compound & symmetry & case & measured & theory & result \\
\hline
orthorhombic As2RhRu & Pmn2_1 & - & - & r²SCAN & calculated density 9.53 g/cm^3; ΔE vs. competing phases -1 meV per atom; E_coh per atom 4.82 eV atom⁻¹; total DOS at the Fermi energy 0.23 per eV per atom \\
trigonal zirconium molybdate & P-3m1 & - & ZrMo2O8 (monoclinic, C2/c): density 4.771 g/cm³ (powder, X-ray density, X-ray diffraction) & r2SCAN+rVV10 & calculated density 4.07 g/cm^3; ΔE vs. competing phases 33 meV per atom; E_coh per atom 6.24 eV atom⁻¹ \\
perovskite CsCaH3 & Pm-3m & - & - & r²SCAN & calculated density 3.00 g/cm^3; ΔE vs. competing phases 6 meV per atom; E_coh per atom 2.46 eV atom⁻¹ \\
orthorhombic KO6TeV & Ima2 & - & - & r2SCAN+U & calculated density 3.99 g/cm^3; ΔE vs. competing phases -21 meV per atom \\
NdCuO2 & P63/mmc & - & - & r²SCAN & calculated density 5.78 g/cm^3; ΔE vs. competing phases 37 meV per atom \\
cubic O8SnTe3 & Ia-3 & - & density 6.02 g/cm³ (cubic, calculated from lattice parameter, X-ray density) & r²SCAN & calculated density 5.87 g/cm^3; E_coh per atom 4.01 eV atom⁻¹ \\
orthorhombic Lu2NiSi & Amm2 & - & - & GGA-PBE & calculated density 9.12 g/cm^3; ΔE vs. competing phases 26 meV per atom; E_coh per atom 5.07 eV atom⁻¹; total DOS at the Fermi energy 0.82 per eV per atom \\
BaTeI & Immm & - & - & rev-vdW-DF2 & calculated density 4.95 g/cm^3 \\
orthorhombic Al8Ba2HLa2 & Pmm2 & nonmagnetic calculation & - & r²SCAN & calculated density 3.75 g/cm^3; E_coh per atom 3.71 eV atom⁻¹; total DOS at the Fermi energy 0.332 per eV per atom \\
K2Th5Si12 & Immm & - & - & GGA-PBE & calculated density 6.10 g/cm^3; ΔE vs. competing phases 36 meV per atom; E_coh per atom 5.09 eV atom⁻¹; total DOS at the Fermi energy 0.52 per eV per atom \\
UCu4Au & F-43m & - & - & r²SCAN & calculated density 12.64 g/cm^3; ΔE vs. competing phases -15 meV per atom; E_coh per atom 4.21 eV atom⁻¹; total DOS at the Fermi energy 0.58 per eV per atom \\
Ru2TiGe & Fm-3m & - & - & r²SCAN & calculated density 9.73 g/cm^3; ΔE vs. competing phases -209 meV per atom; E_coh per atom 6.04 eV atom⁻¹ \\